Simulation summary

Formula, Symmetry, Case, Method, Remark, Result
Cd4STe3, Pmm2, "Bi substituting for Te (site 2 of 2), 1 in 12", r²SCAN, -, lattice constant a 4.495 Å; b-axis length 9.019 Å; c 6.433 Å; average bond length at the dopant site (4 nearest neighbors) 2.830 Å; ΔV/V (per-atom volumes) 0.304 %
Sn2Ir3Sc2, "R3m, #160", -, r²SCAN, -, lattice constant a 4.515 Å; c 21.92 Å
Bi3ScBa4O12, "Im-3m, #229", "In replacing Bi, 1 out of 6", r²SCAN, -, lattice constant a 8.508 Å; average bond length at the dopant site (6 nearest neighbors) 2.160 Å; ΔV/V (per-atom volumes) -2.184 %
β-NiB4O7, -, "Si replacing B (site 2 of 2), 1 out of 16", GGA-PBEsol, -, lattice constant a 10.95 Å; b-axis length 6.416 Å; c 5.201 Å; average bond length at the dopant site (4 nearest neighbors) 1.616 Å; ΔV/V (per-atom volumes) 3.088 %
La2YNi2B2N3, I4/mmm, -, r²SCAN, -, lattice constant a 3.662 Å; c 19.95 Å; crystal density 6.798 g/cm3; nearest-neighbor distance averaged over all atoms 2.008 Å; shortest interatomic distance d_min 1.454 Å
4H hexagonal perovskite CrBaO3, -, "La replacing Ba (site 1 of 2), 1 out of 8", r²SCAN, not the ground state, lattice constant a 5.627 Å; c 9.259 Å; average bond length at the dopant site (12 nearest neighbors) 2.881 Å; ΔV/V (per-atom volumes) -0.729 %
SnTiHfS6, "P3m1, #156", -, r²SCAN+D3(BJ), -, lattice constant a 3.577 Å; c 17.51 Å
Al4InAs2Sb3, "R3m, #160", "S replacing As (site 1 of 2), 25% S doping", r²SCAN, -, lattice constant a 4.305 Å; c 51.64 Å; average bond length at the dopant site (4 nearest neighbors) 2.465 Å; ΔV/V (per-atom volumes) -0.617 %
In3PdIrTi3, "P-6, #174", "Mo replacing Ti, 1 out of 9", r²SCAN, -, lattice constant a 7.397 Å; c 3.009 Å; average bond length at the dopant site (12 nearest neighbors) 2.903 Å; ΔV/V (per-atom volumes) -0.366 %
PdCoY4, "C2/c, #15", -, r²SCAN, -, lattice constant a 8.801 Å; b-axis length 13.29 Å; c 6.202 Å; crystal density 5.737 g/cm3; nearest-neighbor distance averaged over all atoms 2.818 Å; cell angle beta (conventional cell) 123.8 degrees
Ga6InAs5Sb2, "Imm2, #44", -, r²SCAN, -, lattice constant a 4.143 Å; b-axis length 4.151 Å; c 41.04 Å
Ni4TiZrHfAs4, "Pm, #6", -, r²SCAN, -, lattice constant a 6.293 Å; b-axis length 3.757 Å; c 7.163 Å; crystal density 8.355 g/cm3; nearest-neighbor distance averaged over all atoms 2.449 Å; cell angle beta (conventional cell) 90.06 degrees
Cr3Mo5N8, "Pmm2, #25", -, r²SCAN, -, lattice constant a 2.807 Å; b-axis length 10.96 Å; c 4.845 Å
InRh4NbMg2, "P4/mmm, #123", "Al replacing In, 1 out of 4", r²SCAN, -, lattice constant a 4.372 Å; c 6.352 Å; average bond length at the dopant site (14 nearest neighbors) 2.857 Å; ΔV/V (per-atom volumes) -1.431 %
AgCsBr2Cl, "I4/mmm, #139", -, r²SCAN, -, lattice constant a 7.627 Å; c 10.68 Å
monoclinic NbInO4, -, "Cd replacing In, 1 out of 4", r²SCAN, -, lattice constant a 4.882 Å; b-axis length 5.834 Å; c 5.169 Å; average bond length at the dopant site (6 nearest neighbors) 2.252 Å; ΔV/V (per-atom volumes) 1.393 %